Calculated properties

Crystal	Space group	Case	Method	Remark	Result
amorphous Ga-Zn-O with Ga:Zn = 2:1	-	Zn atom (bonded to 4 O; 3.54 Å from the defect) at an O vacancy (charge 0; the missing O was bonded to 2 Ga and 1 Zn; nearest metals Ga at 1.6 Å, Zn at 1.8 Å, Ga at 2.3 Å, Ga at 2.5 Å and Zn at 3.4 Å)	LAK on r2SCAN geometries	such values missed their lab check; a learned potential made the glass	C_Q (e²qQ/h) of ⁶⁷Zn 11.8 MHz
ZnO (space group P63mc) doped with 1.2×10²¹ cm⁻³ Mn (2.78% of the Zn sublattice)	-	non-SOC calculation, ordered array of neutral impurities, host at its undoped r2SCAN lattice constants	DFT (r2SCAN)	not checked against measurements	magnetic moment per dopant atom 5 μ_B; spin magnetic moment at the Mn site 4.43 μ_B; local magnetic moment on the neighbors of Mn 0.20 μ_B
CCCHC(O)CO(a) → CCCHCO(a) + CO(a) on the rhodium (100) surface	-	-	optB88-vdW//rev-vdW-DF2	the same calculation in rev-vdW-DF2 missed its lab check	activation barrier relative to the adsorbed reactant 0.26 eV
zinc blende Al0.75Sc0.25N with Mg on 2.08% of the cation sites and Zr on 2.08% of the cation sites	-	stress-free, one quasi-random Al34Sc12ZrMgN48 cell	DFT (LDA)	not checked against measurements	energy difference from the wurtzite phase, E − E_wurtzite 107.4 meV per formula unit
amorphous In-Zn-O with In:Zn = 1:5	-	In atom (bonded to 6 O; 3.94 Å from the defect) at an O vacancy holding one H (charge -1; as H on metal; the missing O was bonded to 1 In and 3 Zn; nearest metals Zn at 1.9 Å, Zn at 2.0 Å, Zn at 2.1 Å, In at 2.6 Å and Zn at 3.1 Å)	LAK on r2SCAN geometries	such values missed their lab check, which had only other elements; a learned potential made the glass; metals trap two of the electrons, and in HSE06 such forms are almost never as stable as charge +1	indium-115 quadrupolar coupling C_Q 200 MHz
hafnon (HfSiO4)	-	Co dopant on a Hf site, N↑ − N↓ equivalent to 3 μB at q = -2 and 2 μB at q = -3	hybrid DFT (HSE06)	such energies were too low in their lab check	vertical photoionization energy for electron emission from charge state -3 1.23 eV; vertical photoluminescence energy for hole capture at charge -3 6.01 eV
amorphous oxide with a metal composition of In:Ga:Zn = 1:1:4	-	O atom (bonded to 1 Ga and 3 Zn; 2.44 Å from the defect) at an O vacancy holding one H (charge +1; as H on metal; the missing O was bonded to 2 In and 2 Zn; nearest metals In at 1.9 Å, Zn at 2.0 Å, Zn at 2.2 Å, In at 3.0 Å and Ga at 3.0 Å)	DFT (r2SCAN)	such values missed their lab check; a learned potential made the glass; the sign means little, as η is near 1	NQCC C_Q for ¹⁷O 3.05 MHz; asymmetry parameter η of the electric field gradient tensor 0.92
Cu2Al3	P-3m1, No. 164	free-standing 0.48 nm diameter [10-10] nanowire, 9-atom Al5Cu4 repeat unit	RPBE on rescaled r2SCAN geometries	partly reconstructed from the ideal cut	density of states at the Fermi level 0.289 states/(eV atom)
GaN	-	Pd dopant on a Ga site, charge state 0, 3 unpaired spins, defect concentration 1e20 cm⁻³, isotropic average	PBEsol (partly with r2SCAN force constants) + T-matrix and Boltzmann transport	the same calculation in r2SCAN missed its lab check; leaves out scattering by the defect's spin or reorientation	drop in κ_lat at T = 300 K 48 %; 300 K thermal resistivity rise due to defects 4.2 m K/kW
TiB2	P6/mmm, No. 191	La diffusion by exchange with a vacancy, replacing titanium, with a titanium-site vacancy as its partner	optB86b-vdW on r2SCAN geometries	not checked against measurements; activation energies built on it missed their lab check	in-plane migration barrier, (001) plane 5.71 eV; upper bound on the migration barrier for three-dimensional diffusion 8.15 eV; peak energy of the highest impurity–vacancy exchange step, measured from the most strongly bound impurity–vacancy pair 2.27 eV
epitaxial Si on Si0.75Ge0.25(001) strained to the substrate lattice	-	Si atom (bonded to 3 Si at 2.35 to 2.37 Å and 1 Ge at 2.40 Å; 2.4 Å from the defect's centre; 7.6 Å into the Si0.75Ge0.25 from the other interface) at interstitial H (charge -1; 7.7 Å into the Si0.75Ge0.25 from the interface) in a stack	r2SCAN ΔSCF on HSE06 geometries	atoms' shifts narrowly missed their lab check; one small model of the interface; the frozen core made Si's shifts 12% too large in test molecules	XPS binding-energy shift of Si 2p from the same atom's defect-free value -0.32 eV
Zn on Ta's site in amorphous Ru37Ta37N26	-	mean over sites	DFT (r2SCAN)	not checked against measurements; a learned potential made the glass; only 2 sites gave a value; sites were chosen for an easy hop of the host's atom	binding energy with an adjacent tantalum vacancy, positive when binding is favorable -0.39 eV
α-TeO2	P4_12_12, No. 92	Sr dopant on a Te site	DFT (r2SCAN)	-	d_min(Sr–O), q = 0 2.40 Å; off-center displacement of Sr (charge state 0) 0.62 Å; d_min(Sr–O), q = -2 2.42 Å; off-center displacement of Sr (charge state -2) 0.56 Å
interstitial O near the SiO2/GaN(1-100) interface	-	in a-SiO2, 0.7 Å from interface 1, bonded to 2 Ga + 1 Si for q = +2 and 1 Ga + 1 Si for q = -2	HISS	one site in one model; includes a wider rearrangement of the stack; the defect moves or rebonds away from this site; the same calculation in HSE06 missed its lab check	disproportionation energy U_eff for 2 D^q → D^(q+1) + D^(q−1), q = +1 -0.03 eV; disproportionation energy U_eff for 2 D^q → D^(q+1) + D^(q−1), q = 0 2.23 eV
Ir atom dissolved interstitially in amorphous Na2Si2O5	-	E_F = (E_VBM + E_CBM)/2	r2SCAN+rVV10 on r2SCAN geometries	not checked against measurements; a learned potential made the glass	most stable charge state 2 e
(001)-(2×1) surface of Si with a Ge surface layer one atom thick, clean away from the reaction site	-	reaction SiHCl* → SiH* + Cl* (decomposition of an adsorbed fragment; the group's Cl moves to a surface Ge atom that is three or more bonds from its site) bridging neighbouring atoms of two dimers in one row (Ge and Ge), periodic surface cell, 2.36 nm²	rev-vdW-DF2//r2SCAN+rVV10	not checked against measurements; the reference surface relaxed to a lower form	ΔE_rxn 0.22 eV
Al	Fm-3m, No. 225	Sb diffusion by exchange with a vacancy, replacing aluminum, with an aluminum-site vacancy as its partner	RPBE on r2SCAN geometries	not checked against measurements	migration barrier in all three dimensions 0.63 eV; peak energy of the highest impurity–vacancy exchange step, measured from the most strongly bound impurity–vacancy pair 0.34 eV; E_b(solute–vacancy), with E_b > 0 for attraction 0.32 eV
bare Si(100), with buckled dimers (p(2×2))	-	C atom (bonded to 3 H and C; one of 4 alike) of intact adsorbed Hf(NEtMe)4, coverage 0.42 per nm²	r2SCAN+rVV10	-	bond length d(C-H) 1.09 Å; length of the C–C bond 1.53 Å; height above the topmost non-hydrogen atom of the adsorbate-free surface 4.9 Å
amorphous In-Zn oxide (In:Zn = 1:3)	-	Zn atom (bonded to 4 O; 2.94 Å from the defect) at interstitial H (charge -1; as a hydroxyl; nearest metals In at 2.6 Å, Zn at 2.7 Å, In at 2.7 Å, Zn at 2.9 Å and Zn at 2.9 Å)	LAK on r2SCAN geometries	such values missed their lab check; a learned potential made the glass; it may ionize in a larger cell; metals trap two of the electrons, and in HSE06 such forms are almost never as stable as charge +1; includes a lasting rearrangement of the glass	C_Q (e²qQ/h) of ⁶⁷Zn -20.4 MHz
bixbyite (Ia-3) Y2O3 with a hydroxylated (111) face carrying bridging OH at an areal density of 3.1 nm⁻²	-	Si atom (in C3H9Si; bonded to 3 C, and to O of the surface) of reacted SiMe3Cl (split into C3H9Si (on O) and Cl (on Y)), surface coverage 0.52 nm⁻²	r2SCAN ΔSCF on r2SCAN+rVV10 geometries	not checked against measurements; other products may be lower	Si 2p3/2 binding energy minus that of Si bonded to 3 C and one Cl in Si(CH3)3Cl gas -2.27 eV; initial-state Si 2p3/2 binding energy shift vs. Si bonded to 3 C and Cl in gas-phase SiMe3Cl -1.40 eV; relaxation contribution to the Si 2p3/2 BE shift relative to Si bonded to 3 C and Cl in the free SiMe3Cl molecule -0.87 eV
the aqueous cleavage of the Si-N bond of Si(NHSiH3)2(NH2)-NH2 (a cluster model of silicon nitride) by water (helped by NH3)	-	3 further explicit waters, etchant at 1 mol/L, associative path	ωB97M-V/C-PCM//B3LYP-D4	this method missed its lab check	ΔG(separated reactants → reactant complex) at 25 °C 31.3 kJ/mol; free energy of TS1 (Si–O formation with H transfer) relative to the isolated reactants at 25 °C 79.5 kJ/mol; free-energy difference at 25 °C (first intermediate, an adduct, minus separated reactants) 77.3 kJ/mol; Gibbs free energy change from the separated reactants to the second intermediate, an adduct, at 25 °C 13.6 kJ/mol; Gibbs free energy of the product complex relative to the separated reactants at 25 °C -27.5 kJ/mol
formation of HCO* and OH* from HCOOH* on ruthenium (10-15) precovered with CO at an areal density of 8.9 × 10¹⁴ cm⁻²	-	cell cross-section 1.35 nm^2	r2SCAN+rVV10//rev-vdW-DF2	the same calculation in rev-vdW-DF2 missed its lab check on clean surfaces' barriers; the layer rearranges into a higher form than its reference, and a lower one may exist; the barrier may be too high, as the path starts above the reactants' lowest state; the search may have missed a lower arrangement of the layer	activation barrier relative to the adsorbed reactant 1.05 eV; reverse barrier height, E_b,rev, from products at infinite separation on the surface 1.55 eV
second transition state in the aqueous cleavage of the Si-H bond of Si(OH)3-H by water (helped by NH3)	-	3 further explicit waters, etchant at 1 mol/L, associative path; at this point: Si-H breaks	ωB97M-V/SMD//B3LYP-D4	-	Si-H WBO (bond to leaving group) 0.22; IAO partial charge of the central Si 1.84 e; IAO charge q(H) of the leaving atom -0.47 e
Mg at the Σ3 (112)[1-10] symmetric tilt grain boundary in fcc Ir	-	substituting on the most compressed Ir site, one solute atom per 0.72 nm²	DFT (r2SCAN)	this method missed its lab check	energy of the segregated solute minus that of the solute on a substitutional site in bulk Ir 0.27 eV
O vacancy in the interfacial region between an amorphous Al2O3 film and the SnO(001) substrate	-	1.5 Å from interface 2 in a-Al2O3, coordinated by 3 Al	HSE06+D3(BJ)	one site in one model; one charge is only metastable; this method missed its lab check	vertical CTL from q = +1 to q = 0 with respect to the SnO VBM 0.58 eV; Franck-Condon relaxation energy in charge state 0 after the vertical transition from +1 1.02 eV; ΔQ (+1/0) 3.3 amu^½ Å
amorphous In-Zn-O with In:Zn = 1:1	-	Zn atom (bonded to 4 O; 3.75 Å from the defect) at interstitial H (charge -1; as H on metal; nearest metals Zn at 1.7 Å, Zn at 1.8 Å, Zn at 2.8 Å, Zn at 3.1 Å and In at 3.5 Å)	DFT (r2SCAN)	not checked against measurements; a learned potential made the glass; usually not the lowest form at this charge; without the cell's charged background, about 0.2 eV higher per unit of positive charge; with the core hole its sign may differ	initial-state ΔBE(Zn 1s) vs. the Zn mean in the defect-free film -0.07 eV; ΔE_B(Zn 1s, initial state) with respect to the same site in the defect-free cell 0.04 eV
NiSi(010) (clean surface, Pnma indexing, b = shortest axis)	-	Ni atom (bonded to 4 C, and to Si and 2 Ni of the surface) of intact adsorbed Ni(CO)4, surface coverage 0.89 nm⁻²	r2SCAN on r2SCAN+rVV10 geometries	the thin slab distorts; the surface is metastable, as it has a lower form; partly dissociated, with a bond stretched by over 18%; at best metastable, as a reacted form is lower	Bader effective charge of nickel in the ground state 0.39 e; Bader charge on core-ionised Ni, counting the hole's positive charge 0.49 e; ΔN_Bader of the adsorbate (core-hole state minus ground state, overestimates charge transfer) 0.88
Ir-substituted Ti(0001) (one host atom replaced in the top layer)	-	-	BEEF-vdW on rescaled rev-vdW-DF2 geometries	the same calculation in rev-vdW-DF2 missed its lab check on pure metals; magnetic, but relaxed without spin	substitutional energy of Ir at the Ti site (μ_Ir and μ_Ti from the pure solids) -1.71 eV; E_seg (vs. equivalent site 4.5 Å deep, negative when this site is preferred) -0.36 eV
Lu7Pd2Te2	Imm2	r2SCAN structure, axes a < c < b	r2SCAN + Boltzmann transport with a constant mean free path	not checked against measurements	transverse orbital magnetoresistance Δρ/ρ at Bλ = 100 T nm (averaged over three axes) 2.3 %; transverse orbital magnetoresistance Δρ/ρ at Bλ = 1000 T nm (averaged over three axes) 83 %; orbital contribution to the longitudinal magnetoresistance at Bλ = 100 T nm, averaged over x, y and z 1.1 %; orbital contribution to the longitudinal magnetoresistance at Bλ = 1000 T nm, averaged over x, y and z 33 %
HCl-induced Ga–O cleavage of Ga(OH)2(H2O)–OZn(OH)(H2O)2 in the aqueous phase (cluster representing an oxide of In, Ga, Zn or Sn, such as IGZO or ITO)	-	3 additional H2O treated explicitly, pre-associated etchant at 1 mol dm⁻³, initial addition of the new group to the metal as an alternative to the lowest route found	ωB97M-V/SMD//B3LYP-D4	this method missed its lab check; the metal has fewer neighbors than in many solids, so may react far more easily than its film; the metal may hold too few waters; ωB97M-V's barriers on metals are below measured ones; forms with a further bridge, which can be much lower, were left out	maximum Gibbs energy rise from the reactants or any minimum to a later transition state at 25 °C 56.8 kJ/mol
bare Re(0001) substrate	-	ordered monolayer of the amine C6H7N (R-NH2 → RNH2*, R = phenyl), molecular coverage 3.81 nm⁻², 2 per periodic cell	r2SCAN+rVV10 on rev-vdW-DF2 geometries	not checked against measurements; not every molecule is bonded to the surface; a ring has leant over, and binds through its carbons	reaction energy per molecule relative to the uncoated surface and gas-phase molecules (negative = favorable) -1.60 eV
gas-phase insertion Pt(CH3)3Cp + SiF2 → Pt(SiF2CH3)(CH3)2Cp	-	-	ωB97X-D3(BJ)	-	Pt–C distance in the product (broken bond) 3.45 Å; Mayer bond order (MBO) of the cleaved Pt–C bond in the product 0.00; Pt-Si distance in the product (new bond) 2.25 Å; Pt-Si Mayer BO (bond formed, product) 0.95; Si-C distance in the product (new bond) 1.85 Å; Si-C Mayer BO (bond formed, product) 1.13